We ran r2SCAN on Ir<sub>2</sub>SnP (space group #14) and found that its orbital-resolved DOS at E<sub>F</sub> for Ir 5d (eV⁻¹ per Ir atom) is 0.032, its orbital-resolved DOS at E<sub>F</sub> for Sn 5s (eV⁻¹ per Sn atom) is 0.006, its orbital-resolved DOS at E<sub>F</sub> for Sn 5p (eV⁻¹ per Sn atom) is 0.010 and its orbital-resolved DOS at E<sub>F</sub> for P 3p (eV⁻¹ per P atom) is 0.019.